Computed values

* gas-phase oxidative addition TaHCp2 + Si2H6 → TaH(SiH3)2Cp2: transition-state theory with Eckart tunneling on r2SCAN-D4//ωB97X-D3(BJ) (remark: the same calculation in ωB97M-V missed its lab check on rates; spin-contaminated; needs a change of spin, so may be far slower; may be far slower at low pressure; strong spin-orbit coupling is left out) log10 k (k in cm³ molecule⁻¹ s⁻¹, 100 °C, singlet path, high-pressure limit) -19.7, log10 k (k in cm³ molecule⁻¹ s⁻¹, 200 °C, singlet path, high-pressure limit) -18.7, log10 k (k in cm³ molecule⁻¹ s⁻¹, 300 °C, singlet path, high-pressure limit) -18.0, log10 k (k in cm³ molecule⁻¹ s⁻¹, 400 °C, singlet path, high-pressure limit) -17.5
* BN in F-43m, Cl on N's site, neutral, 1e20 defects/cm³: r2SCAN + T-matrix and Boltzmann transport (remark: this method missed its lab check) κ_lat(200 K) 724 W m⁻¹ K⁻¹, κ_lat(400 K) 271 W m⁻¹ K⁻¹, κ_lat(600 K) 214 W m⁻¹ K⁻¹
* non-crystalline In–Ga–Zn oxide with [In]:[Ga]:[Zn] = 2:3:1, In atom (bonded to 6 O; 3.99 Å from the defect) at an O vacancy holding one H (charge +1; as H on metal; the missing O was bonded to 2 In and 2 Ga; nearest metals Ga at 1.9 Å, Ga at 2.2 Å, In at 2.4 Å, In at 2.4 Å and Zn at 3.5 Å): r2SCAN (remark: such values missed their lab check, which had only other elements; a learned potential made the glass; the sign means little, as η is near 1) ¹¹⁵In NMR quadrupolar coupling parameter C_Q 129 MHz, quadrupole asymmetry parameter η 0.98
* W in Pm-3n, A15 structure, in tension along [110], other stresses relaxed: r2SCAN minimum acoustic wave modulus ρv_min² (10% strain in tension) 73.2 GPa, minimum acoustic wave modulus ρv_min² (15% strain in tension) 53.4 GPa
* bare Mo(110) slab, surface Mo atom (bonded to H and 10 Mo, and to C of the adsorbate; 0.1 Å above the adsorbate-free surface's top heavy atom) beside intact adsorbed AlHMe2, coverage 0.89 × 10¹⁴ cm⁻²: PBEsol ΔSCF on r2SCAN+rVV10 geometries (remark: its lab check passed, but had no case like this; partly dissociated, with a bond stretched by over 18%; at best metastable, as a reacted form is lower) Mo 3d5/2 core-level binding energy relative to EF (calibrated against one experimental peak) 227.76 eV, Mo 3d5/2 core-level shift with respect to the substrate line -0.14 eV
* adsorbate-free Ta(110) surface, ordered monolayer of the alcohol C8H18O (R-OH → RO* + ½ H2, R = octyl), areal density 3.72 nm⁻², 2-molecule supercell: optB88-vdW on rev-vdW-DF2 geometries (remark: this kind of calculation missed its lab check; such changes were mostly too negative; noisy by about 0.05 eV) work function shift ΔΦ on coating -2.02 eV
* non-crystalline In–Ga–Zn oxide with [In]:[Ga]:[Zn] = 1:1:4, O atom (neighbours Zn at 1.95 Å (which has 4 O), Zn at 1.98 Å (4 O), Zn at 1.98 Å (4 O), Zn at 1.99 Å (4 O)), sample from quench run 2, no defects, structurally rearranged to lower energy, line broadening of 1 eV, absolute energy scale set by the measured peak of ZnO: r2SCAN with half a core hole (remark: not checked against measurements; a learned potential made the glass) absolute height of the 1st of 3 peaks in the oxygen K-edge absorption spectrum 1.15 Mb, O K-edge absorption cross section at the 2nd of 3 peaks 1.15 Mb, photoabsorption cross-section σ at the 3rd of 3 O K-edge peaks 0.57 Mb
* non-crystalline In–Ga–Zn oxide with [In]:[Ga]:[Zn] = 10:1:1, In atom (bonded to 5 O; to 6 O without the defect; 3.66 Å from the defect) at interstitial H (charge -1; as H on metal; nearest metals In at 1.8 Å, In at 2.8 Å, Zn at 2.9 Å, Ga at 3.2 Å and In at 3.2 Å): LAK on r2SCAN geometries (remark: such values missed their lab check, which had only other elements; a learned potential made the glass; usually not the lowest form at this charge; includes a lasting rearrangement of the glass) ¹¹⁵In NMR quadrupolar coupling parameter C_Q -211 MHz
* VSi2 (vanadium disilicide) in P6_222, random vacancies on the Si sublattice, 9% Si-site defects, equivalent to 5.8 in every 100 lattice sites, spins initialized ferromagnetically: PBEsol N(EF) 0.52 states/(eV atom)
* isolated (0001)-oriented La2O3 film with 4 cation layers, taken from the hexagonal P-3m1 structure, 1 H2O adsorbed per side per 53 Å², (2×2) surface unit cell, indices of the 3.9 × 3.9 × 6.1 Å bulk cell: r2SCAN+rVV10 (remark: not checked against measurements; it may have no barrier to the lower form; only metastable) energy with respect to hexagonal bulk (P-3m1) and isolated H2O molecules at 0 K 283.0 meV per cation, ΔE above the lowest-energy configuration found for the same film 7 meV per cation
* PbZrO3 in Pbam, Bi on Pb's site, on the 4h site with 8 O neighbours at a mean 2.73 Å: r2SCAN (remark: a lower state may be missing) no. of unpaired e⁻ (charge -4) 1
* gas-phase reaction NbH3Cl2 + H2 → NbH4Cl + HCl: ωB97X-D3(BJ) d(Nb-Cl) for the reacting bond of reactant 1 2.26 Å, MBO of the reacting Nb–Cl bond in reactant 1 1.11, first reactant's Hirshfeld charge on niobium 0.62 e, reactive hydrogen–hydrogen bond length in the second reactant 0.76 Å, Mayer bond order of the reacting H–H bond in the second reactant 1.00